Calculated properties

Within DFT (LDA), an Ag substitutional on Pd (AgPd) in monoclinic PdSe<sub>2</sub> [#14] (1/12 substitution) is found to have a theoretical gap between filled and empty levels of 0.000 eV.
Within DFT (PBEsol), trigonal CaMgO<sub>8</sub>Te<sub>2</sub> [#164] (remark: doubtful) is found to have a hole mass (harmonic mean over directions) of 5.857 m_e.
monoclinic Ge<sub>5</sub>S<sub>6</sub> [#12] was studied in mBEEF, where its density of states within about 0.4 eV of the Fermi level equals 0.319 states/eV per atom.
Within vdW-DF-C09, the neutral S vacancy (VS) (next to 6 Sc) in hexagonal S<sub>3</sub>Sc<sub>2</sub>Zr [#194] (36-atom supercell, referenced to the pure elements) (remark: doubtful: it includes the strain energy of another functional's geometry) is found to have a formation energy of 4.6 eV.